Formula & Space group & Case & Method & Result \\
\hline
Zn2GeSe4 & I-4 & - & r2SCAN+rVV10 & density 5.26 g cm⁻³; energy relative to the most stable decomposition products 7 meV atom⁻¹; atomisation energy per atom 3.20 eV atom⁻¹ \\
CaAuIn2 & Cmcm & - & DFT (r2SCAN) & heat of formation -0.6 eV atom⁻¹ \\
Bi2Po2Te & P-3m1 & - & hybrid DFT (HSE06) & calculated Eg (direct) 0.54 eV \\
K2Nb4O11 & R3c & - & DFT (r2SCAN) & net magnetization 0.0 Bohr magnetons per atom \\
BiSb & R3m & - & r2SCAN+D4 & volume per atom 33 Å3/atom \\
Na2H(OH) & R3m & - & DFT (r2SCAN) & calculated bandgap 3.9 eV \\
KPO3 & Pnma & - & DD-r2SCANH & calculated bandgap 9.7 eV \\
AsNTeO7 & P3 & - & r2SCAN+D4 & volume per atom 14 Å3/atom \\
AgBiO3 (silver bismuthate) & R-3c & - & DFT (r2SCAN) & hyperbolic bandwidth 0.00 eV; C* value in CIELAB colour space 29; L* 70; CIELAB red–green component 0.00; b* (yellowness/blueness) 29; total solar absorptance of a smooth, flat surface 64 % \\
CuZn3RhO5 & P3m1 & temperature: 300 & Boltzmann equation in PET-MAD, on a structure that the potential relaxed and DFT didn't & Tr(κL)/3 at 300 K (BTE, ML interatomic potential) 25.58 W/m·K; directionally averaged lattice thermal conductivity κL of the isotopically pure crystal at 300 K from the phonon BTE with an ML potential 27.97 W/m·K; average fractional linewidth Γ/ω at T = 300 K from the phonon BTE with an ML potential 0.5 %; 4ph share of the total scattering rate of heat-carrying phonons at 300 K (phonon BTE with an ML potential) 9 %; phonon MFP at 50% of cumulative κL at 300 K from the Boltzmann transport equation with an MLIP 72.6 nm \\
Sn2AsS & R-3m & compare: mixture & DFT-PBE & Eg (PBE) 0.00 eV \\
Ba3Ni4P4H2 & I4/mmm & - & DFT (r2SCAN) & degree of current spin polarization (negative when minority-spin dominated) 0.0 %; minimum plasma frequency over all directions 1.13 eV; largest principal value of the plasma frequency tensor 3.34 eV; resistivity–mean free path product 23.5 10⁻¹⁶ Ω m²; ρλ along the best axis 16.6 10⁻¹⁶ Ω m²; ρλ along the worst axis 132.5 10⁻¹⁶ Ω m² \\